Calculated properties

rhombohedral LaFeS3 (lanthanum iron sulfide) (R3m, rhombohedral), at 6 GPa | PBE | a 6.349 angstrom | c lattice constant 7.720 angstrom | density 5.377 g/cm^3 | average nearest-neighbour interatomic distance 2.351 angstrom | distance from iron to the closest atom in its first coordination shell 2.171 angstrom | distance from Fe to its farthest first-shell neighbor 2.371 angstrom
hexagonal WMoO2S2 (P-6m2, hexagonal), at 6 GPa | PBE+D3(BJ) | a 2.941 angstrom | c lattice constant 10.65 angstrom | density 7.822 g/cm^3 | average nearest-neighbour interatomic distance 2.218 angstrom | distance from sulfur to the closest atom in its first coordination shell 2.364 angstrom | distance from S to its farthest first-shell neighbor 2.364 angstrom
orthorhombic FePtPdNi intermetallic (Pmmm, orthorhombic) | PBEsol | a 3.617 angstrom | b lattice parameter 3.788 angstrom | c lattice constant 3.808 angstrom | density 13.24 g/cm^3 | average nearest-neighbour interatomic distance 2.619 angstrom | distance from palladium to the closest atom in its first coordination shell 2.619 angstrom
Ni3Ag3Al2 (Pmm2), +1% biaxial strain in the (001) plane | PBE | a 4.388 angstrom | b lattice parameter 5.577 angstrom | c lattice constant 4.679 angstrom | density 8.029 g/cm^3 | average nearest-neighbour interatomic distance 2.642 angstrom | distance from nickel to the closest atom in its first coordination shell 2.559 angstrom
SrHg2Si2 (Imm2), -2.4% biaxial strain in the (001) plane | PBE | a 3.964 angstrom | b lattice parameter 5.105 angstrom | c lattice constant 11.44 angstrom | density 7.821 g/cm^3 | average nearest-neighbour interatomic distance 2.706 angstrom | distance from silicon to the closest atom in its first coordination shell 2.437 angstrom
orthorhombic Fe3Co4Pt intermetallic (Cmmm, orthorhombic), -2.4% uniaxial strain along [001] | PBEsol | a 6.298 angstrom | b lattice parameter 7.736 angstrom | c lattice constant 3.794 angstrom | density 10.75 g/cm^3 | average nearest-neighbour interatomic distance 2.428 angstrom | distance from platinum to the closest atom in its first coordination shell 2.494 angstrom
hexagonal Ti4CoAlN2 (titanium cobalt aluminum nitride) (P-6m2, hexagonal), -1.5% uniaxial strain along [0001] | r2SCAN | a 2.962 angstrom | c lattice constant 12.86 angstrom | density 5.189 g/cm^3 | average nearest-neighbour interatomic distance 2.223 angstrom | distance from titanium to the closest atom in its first coordination shell 2.071 angstrom | distance from Ti to its farthest first-shell neighbor 2.097 angstrom
NiBi2VO6 (R3) | PBE+U | a 5.611 angstrom | c lattice constant 13.86 angstrom
VReS2Te2 (P-6m2), -0.75% biaxial strain in the (0001) plane | PBE+D3(BJ) | a 3.232 angstrom | c lattice constant 12.28 angstrom | density 8.314 g/cm^3 | average nearest-neighbour interatomic distance 2.530 angstrom | distance from tellurium to the closest atom in its first coordination shell 2.702 angstrom | distance from Te to its farthest first-shell neighbor 2.702 angstrom
MnFeBr4 (manganese iron bromide), 2D sheet, +1% uniaxial strain in its plane, at right angles to a shortest lattice vector | PBEsol | a 3.704 angstrom | b lattice parameter 6.541 angstrom | average nearest-neighbour interatomic distance 2.604 angstrom | out-of-plane distance between the outermost atoms 2.989 angstrom | distance from bromine to the closest atom in its first coordination shell 2.592 angstrom | distance from Br to its farthest first-shell neighbor 2.662 angstrom
Al2PAs (R3m), +1% biaxial strain in the (0001) plane | PBEsol | a 3.981 angstrom | c lattice constant 19.21 angstrom | density 3.020 g/cm^3 | average nearest-neighbour interatomic distance 2.401 angstrom | distance from arsenic to the closest atom in its first coordination shell 2.447 angstrom | distance from As to its farthest first-shell neighbor 2.458 angstrom
orthorhombic Er3Mn4Co5Pb6 intermetallic (Cmmm, orthorhombic) | PBE | a 9.802 angstrom | b lattice parameter 17.10 angstrom | c lattice constant 4.399 angstrom
TiBiFe2O6 (R3), -2% biaxial strain in the (0001) plane | PBEsol | a 5.164 angstrom | c lattice constant 14.43 angstrom | density 6.946 g/cm^3 | average nearest-neighbour interatomic distance 1.970 angstrom | distance from iron to the closest atom in its first coordination shell 1.937 angstrom | distance from Fe to its farthest first-shell neighbor 2.125 angstrom
monoclinic Sc6AlInN8 (scandium aluminum indium nitride) (P2/m, monoclinic), +0.5% uniaxial strain along [010] | PBE | a 5.521 angstrom | b lattice parameter 3.206 angstrom | c lattice constant 10.47 angstrom | density 4.769 g/cm^3 | average nearest-neighbour interatomic distance 2.212 angstrom | distance from indium to the closest atom in its first coordination shell 2.267 angstrom
trigonal Cu2InGaO4 (copper indium gallium oxide) (P-3m1, trigonal) | PBE | a 3.190 angstrom | c lattice constant 11.68 angstrom | density 6.064 g/cm^3 | average nearest-neighbour interatomic distance 1.927 angstrom
InAlSb2 (Pmn21), -1.5% biaxial strain in the (100) plane | PBEsol | a 4.526 angstrom | b lattice parameter 7.616 angstrom | c lattice constant 7.240 angstrom | density 5.127 g/cm^3 | average nearest-neighbour interatomic distance 2.681 angstrom | distance from indium to the closest atom in its first coordination shell 2.783 angstrom
AgCuAl (P3m1) | PBEsol | a 2.808 angstrom | c lattice constant 6.387 angstrom | density 7.554 g/cm^3 | average nearest-neighbour interatomic distance 2.598 angstrom | distance from copper to the closest atom in its first coordination shell 2.538 angstrom | distance from Cu to its farthest first-shell neighbor 2.808 angstrom
hexagonal ScTaSbP (P-6m2, hexagonal) | PBEsol | a 3.662 angstrom | c lattice constant 13.25 angstrom | density 8.172 g/cm^3 | average nearest-neighbour interatomic distance 2.594 angstrom | distance from tantalum to the closest atom in its first coordination shell 2.476 angstrom | distance from Ta to its farthest first-shell neighbor 2.476 angstrom
orthorhombic MnVS4 (manganese vanadium sulfide) (Cmmm, orthorhombic) | LDA | a 7.662 angstrom | b lattice parameter 7.688 angstrom | c lattice constant 3.173 angstrom | density 4.160 g/cm^3 | average nearest-neighbour interatomic distance 2.223 angstrom
Mo3WSe8 (Pmm2) | PBE+D3(BJ) | a 3.276 angstrom | b lattice parameter 12.72 angstrom | c lattice constant 5.675 angstrom | density 7.745 g/cm^3 | average nearest-neighbour interatomic distance 2.527 angstrom | distance from selenium to the closest atom in its first coordination shell 2.526 angstrom
tetragonal ZrAgSi2 (zirconium silver silicide) (P4/nmm, tetragonal) | PBEsol | a 3.773 angstrom | c lattice constant 9.298 angstrom | density 6.406 g/cm^3 | average nearest-neighbour interatomic distance 2.688 angstrom
triclinic HFeSe2 (P-1, triclinic), at 6 GPa | PBEsol | a 5.637 angstrom | b lattice parameter 5.609 angstrom | c lattice constant 7.572 angstrom | density 6.424 g/cm^3 | average nearest-neighbour interatomic distance 1.969 angstrom | average Se-site bond length (first coordination sphere) 2.169 angstrom
monoclinic CdAl2Se2Te2 (C2, monoclinic), -3% biaxial strain in the (001) plane | PBEsol | a 8.054 angstrom | b lattice parameter 10.82 angstrom | c lattice constant 5.946 angstrom | density 4.995 g/cm^3 | average nearest-neighbour interatomic distance 2.490 angstrom | distance from aluminum to the closest atom in its first coordination shell 2.396 angstrom
cubic Ba7CaZr8O24 (barium calcium zirconium oxide) (Pm-3m, cubic) | PBE | a 8.439 angstrom | density 5.845 g/cm^3 | average nearest-neighbour interatomic distance 2.280 angstrom
orthorhombic Cu3Ni3In2Sb2 (copper nickel indium antimonide) (Pmm2, orthorhombic), -1.2% biaxial strain in the (001) plane | PBEsol | a 4.130 angstrom | b lattice parameter 5.154 angstrom | c lattice constant 7.404 angstrom | density 8.851 g/cm^3 | average nearest-neighbour interatomic distance 2.479 angstrom | distance from indium to the closest atom in its first coordination shell 2.581 angstrom
monoclinic Na4Cr3FeO8 (sodium chromium iron oxide) (C2, monoclinic) | PBE+U | a 11.34 angstrom | b lattice parameter 6.072 angstrom | c lattice constant 5.269 angstrom | conventional unit-cell parameter β 108.0 deg
MgZn4O5 (R3m), -0.75% biaxial strain in the (0001) plane | PBE | a 3.243 angstrom | c lattice constant 40.10 angstrom | density 4.990 g/cm^3 | average nearest-neighbour interatomic distance 1.990 angstrom | distance from oxygen to the closest atom in its first coordination shell 1.976 angstrom | distance from O to its farthest first-shell neighbor 2.000 angstrom
rhombohedral CdHgZn2Te4 (cadmium mercury zinc telluride) (R3m, rhombohedral), +2.25% biaxial strain in the (0001) plane | PBEsol | a 4.542 angstrom | c lattice constant 43.02 angstrom | density 6.185 g/cm^3 | average nearest-neighbour interatomic distance 2.707 angstrom | distance from cadmium to the closest atom in its first coordination shell 2.800 angstrom | distance from Cd to its farthest first-shell neighbor 2.812 angstrom
SnTiN2 (R-3m), at 15 GPa | PBEsol | a 3.008 angstrom | c lattice constant 17.07 angstrom | density 7.245 g/cm^3 | average nearest-neighbour interatomic distance 2.160 angstrom | distance from tin to the closest atom in its first coordination shell 2.454 angstrom | distance from Sn to its farthest first-shell neighbor 2.454 angstrom
Fe5NiO8 (R-3m) | PBE (remark: not the ground state; doubtful) | a 5.758 angstrom | c lattice constant 14.41 angstrom | density 5.608 g/cm^3 | average nearest-neighbour interatomic distance 1.930 angstrom
hexagonal RbCrS2O6 (P63mc, hexagonal) | PBE+U | a 5.269 angstrom | c lattice constant 13.44 angstrom
monoclinic ScAlO3 (scandium aluminate) (C2/m, monoclinic), +1.5% biaxial strain in the (001) plane | LDA | a 11.02 angstrom | b lattice parameter 3.008 angstrom | c lattice constant 6.462 angstrom | density 3.872 g/cm^3 | average nearest-neighbour interatomic distance 1.908 angstrom | distance from oxygen to the closest atom in its first coordination shell 1.797 angstrom [measured: unstrained ScAlO3 (perovskite, Pnma): density 4.28 g/cm³]